{"formula": "freestanding Hf0.5Zr0.5O2 membrane with (111) faces and 5 cation layers, derived from the centrosymmetric Pbcn polymorph", "case": "indices in the a, b, c = 4.9, 5.7, 5.2 Å setting, Hf/Zr alternating plane by plane, adsorbate-free", "xc": "r²SCAN+rVV10", "remark": "not checked against measurements; it may have no barrier to the lower form; only metastable; the k-mesh can miss a band edge", "electron affinity (from the bulk band edge, face with the higher vacuum level) [eV]": 2.63, "electron affinity (from the bulk band edge, face with the lower vacuum level) [eV]": 2.47}
{"formula": "free-standing (011) slab of antipolar orthorhombic (Pbca) ZrO2 with 12 cation layers", "case": "pristine surface, indexed using lattice parameters 10.1, 5.3 and 5.1 Å", "xc": "r²SCAN+rVV10", "remark": "not checked against measurements; the k-mesh can miss a band edge", "electron affinity (from the bulk band edge, mean of both faces) [eV]": 2.49}
{"formula": "isolated HfO2(011) slab of 5 cation layers cleaved from the bulk polar orthorhombic Pmn21 phase", "case": "hkl for a 3.4 × 5.1 × 3.8 Å cell, 1 × (F⁻ added on the + face, O → F on the − face) per 43 Å² cell", "xc": "r²SCAN+rVV10", "remark": "not checked against measurements; it may have no barrier to the lower form; only metastable; the k-mesh can miss a band edge", "electron affinity (from the bulk band edge, polarization's positive face) [eV]": 4.18, "electron affinity (from the bulk band edge, polarization's negative face) [eV]": 3.77}